DFT results

When a surface Ta atom (bonded to 10 Ta, and to N and F of the adsorbate; 0.2 Å above the adsorbate-free surface's top heavy atom) beside reacted NF3 (split into N (on Ta) and 3 × F (on Ta)) on adsorbate-free Ta(110) (coverage 0.81 per nm²) is calculated with PBEsol ΔSCF on r2SCAN+rVV10 geometries (remark: its lab check passed, but had no case like this; other products may be lower), the EB(Ta 4f7/2) (EF = 0, calibrated to one experimental line) is 22.38 eV and the Ta 4f7/2 relative binding energy (substrate line set to zero) is 0.82 eV. When a surface Ta atom (bonded to 5 N, and to C of the adsorbate; 2.6 Å below the adsorbate-free surface's top heavy atom) beside reacted CF2 (split into C (on N and Ta) and 2 × F (on Ta)) on clean (100) facet of the cubic polymorph of TaN (distorted structure) (coverage 0.65 per nm²) is calculated with PBEsol ΔSCF on r2SCAN+rVV10 geometries (remark: its lab check passed, but had no case like this; the thin slab distorts; the surface is metastable, as it has a lower form; the slab is probably too thin, so it may be 0.4 eV off; its calibration, in a metal, may not carry over; other products may be lower), the EB(Ta 4f7/2) (EF = 0, calibrated to one experimental line) is 23.26 eV.